First-principles data

| crystal | space group | case | functional | remark | result |
|---|---|---|---|---|---|
| 3R-MoS$_2$ | R3m, rhombohedral | point defect Li$_{\mathrm{Mo}}$ | HSE | - | nearest-neighbour Li–S distance, charge state -3 2.46 Å; distance of the Li atom from the lattice site, charge -3 0.02 Å |
| 1T-HfS2 | P-3m1 | Li on Hf's site | HSE | this charge state isn't settled | nearest-neighbour Li–S distance, charge state +2 2.27 Å; distance of the Li atom from the lattice site, charge +2 0.57 Å; nearest-neighbour Li–S distance, charge state +1 2.30 Å; distance of the Li atom from the lattice site, charge +1 0.55 Å; nearest-neighbour Li–S distance, charge state -1 2.36 Å; distance of the Li atom from the lattice site, charge -1 0.47 Å |
| zinc-blende ZnS | - | point defect Li$_{\mathrm{Zn}}$ | DD-RSH-CAM | - | nearest-neighbour Li–S distance, charge state +1 2.22 Å; distance of the Li atom from the lattice site, charge +1 0.58 Å; nearest-neighbour Li–S distance, charge state -1 2.31 Å; distance of the Li atom from the lattice site, charge -1 0.04 Å |